Calculations on Ge2SiSn (space group Pmc21, No. 26) with GAM yield a theoretical E_gap (HOMO-LUMO) of 0.000 eV.
With PBEsol, we obtain for Ga4IIn4Te7 (space group P1, No. 1) (dopant pair: middle) a theoretical E_gap (HOMO-LUMO) of 0.000 eV.
With r2SCAN+rVV10, we obtain for the (100) surface of Sr2Pd4P3 (space group I-4m2) (8.4 Å film) a surface formation energy of 1.4 J/m².
Calculations on the (110) surface of MoRh4 (space group I4/m) (12.8 Å film) with SevenNet-l3i5 (machine-learned potential) yield a surface formation energy of 1.8 J/m².
With LDA, we obtain for a (100)-oriented surface of GaInS2 (space group P21/m, No. 11) (t_film = 12.7 Å) (remark: doubtful: it includes the strain energy of another functional's geometry) a surface formation energy of 0.2 J/m².
Calculations on the Fe_Ta defect in PtS2Se2Ta (space group P3m1, No. 156) (substitution level 1/4) with r2SCAN+rVV10 yield a N(E) within ~0.4 eV of EF of 0.183 states/eV per atom.
Calculations on B3Mn (space group C2/m, No. 12) with HSEsol yield an average volume per atom of 7 Å3/atom.
With PBEsol, we obtain for a (101)-oriented surface of AgY4 (space group I4/mmm, No. 139) (t_film = 6.9 Å) a N(E) within ~0.2 eV of EF of 1.688 states/eV per atom.